Computed values

Within r2SCAN, the tetragonal Y2Cu3Ga4Al (100) surface (space group P-4m2) (outermost layer YCu2Ga2, subsurface YCuGa2Al) is found to have a work function Φ of 4.14 eV.
the orthorhombic GaAlN2 (010) surface (space group Pmc21) (outermost layer GaN, subsurface AlN) was studied in r2SCAN, where its shift of the outer N atoms toward the vacuum, relative to the slab midplane equals -0.04 angstrom and its shift of the outer Ga atoms toward the vacuum, relative to the slab midplane equals -0.27 angstrom.
Within r²SCAN with HSE06 band edges, a selenium-on-cadmium antisite (Se(Cd)) in tetragonal CdZn4Se5 (space group I-4m2) is found to have a (2+/+) CTL above the VBM of 0.07 eV, a (2+/+) CTL below the CBM of 2.04 eV, a (+/0) CTL above the VBM of 0.49 eV, a (+/0) CTL below the CBM of 1.62 eV, a (0/−) CTL above the VBM of 1.70 eV and a (0/−) CTL below the CBM of 0.41 eV.
the orthorhombic Sr2Ge (100) surface (space group Pnma) (outermost layer Sr, subsurface Sr and 2 Ge) was studied in r2SCAN, where its energy of filled surface states above the top of the valence band equals 0.14 eV, its E_CBM − E_SS (lowest unoccupied surface state) equals 0.20 eV and its mean of the two principal surface stresses (tension positive) equals 1.1 N/m.
Within r2SCAN, the orthorhombic Pd3S (112) surface (space group Cmcm) (outermost layer Pd, subsurface S, Pd and 2 Pd) is found to have a shift of the outer Pd atoms toward the vacuum, relative to the slab midplane of -0.82 angstrom.
Within r2SCAN, the orthorhombic Sr(OH)2 (101) surface (space group Pnma) (outermost layer half a plane of O, subsurface 2 H, from the bulk band edges) is found to have a valence band maximum below the vacuum level of 5.73 eV.
Within r2SCAN, the (0001) surface of Zr6CoAs2 (space group P-62m) (ending in Zr3Co over Zr3As2 and, on the other side, ending in Zr3As2 over Zr3Co) is found to have a mean surface energy γ of 1.89 J/m2 and an average isotropic surface stress (positive = tensile) of 2.3 N/m.
the monoclinic SrLaO (001) surface (space group C2/m) (outermost layer LaO, subsurface Sr, Sr, LaO and LaO) was studied in r²SCAN+rVV10, where its shift of the outer O atoms toward the vacuum, relative to the slab midplane equals 0.02 angstrom and its shift of the outer La atoms toward the vacuum, relative to the slab midplane equals -0.07 angstrom.